Calculated properties

Within LAK, WO3 (Pm-3m) (remark: doubtful: it includes the strain energy of another functional's geometry) is found to have a structural energy difference relative to the P21/c form of 39.00 meV/atom.